Sn2PtS6 (C2/m), sheet, 2 layers by r2SCAN+rVV10 → ionization potential 6.61 eV
MoSeTe (P6₃mc), ultrathin sheet, 1 layer by r2SCAN (remark: doubtful) → ionization potential 5.70 eV
Cs2AuH5 (I4mm), (100) surface, 12.4 Å film by r2SCAN → ionization potential 3.22 eV
Pb3SSe2 (C2/c), (010) surface, 19.2 Å film by SCAN+rVV10 → ionization potential 4.57 eV
ClHORb₂ (P2₁/m), (010) facet, 8.8 Å film by PBEsol → ionization potential 4.79 eV
CuInMgTe₃ (Cm), (010) facet, 4.4 Å film by HSE03 → ionization potential 5.52 eV
post-perovskite MgO₃Si, (110) facet, 7.7 Å film by HSE06 → ionization potential 6.99 eV
Rb2NiS2 (Immm), (100) surface, 10.3 Å film by HISS → ionization potential 2.19 eV
Ag₂Cl₃Na (I4/mmm), (100) facet, 9.7 Å film by HISS → ionization potential 6.77 eV
Cd₅S₂Se₄Zn (P31m), (101̄0) facet, 18.9 Å film by HSE06 → ionization potential 6.36 eV
ScTaO4 (P2/m), sheet, 3 layers by TASK → ionization potential 8.33 eV
NpO₅Se (P2₁/m), ultrathin sheet, 1 layer by r2SCAN+D3(BJ) → ionization potential 6.69 eV
BaCl₄Zn (Pbcn), (001) facet, 3.4 Å film by HSE12 → ionization potential 8.53 eV
Al₃Ga₂N₅ (C2/m), (001) facet, 9.2 Å film by PBEsol → ionization potential 4.93 eV
HfPtSe₃Te (Cm), ultrathin sheet, 1 layer by HSE06+D3(BJ) (remark: doubtful) → ionization potential 4.84 eV
CaSi₂SrZn₂ (P3̄m1), (112̄0) facet, 10.5 Å film by r2SCAN → ionization potential 3.59 eV